Calculated properties

We ran r²SCAN on C on As's site next to Sn on Ga's site in zinc-blende GaAs (space group F-43m) (charge 0, C3v symmetry, atom: the defect's C, with 3 Ga and 1 Sn as neighbours) and found that its single-atom spring constant k_max along the stiffest direction with all other atoms clamped is 12.8 eV/Å², its intermediate principal value of the onsite force-constant tensor Φii (all other atoms clamped) is 12.8 eV/Å² and its on-site IFC (softest axis, other atoms fixed) is 12.4 eV/Å².
We ran r²SCAN on the O(N)-C(B) associate in zinc-blende boron nitride (charge -1, Cs symmetry, atom: the defect's O, with 3 B as neighbours) and found that its single-atom spring constant k_max along the stiffest direction with all other atoms clamped is 39.6 eV/Å², its intermediate principal value of the onsite force-constant tensor Φii (all other atoms clamped) is 38.7 eV/Å² and its on-site IFC (softest axis, other atoms fixed) is 15.7 eV/Å².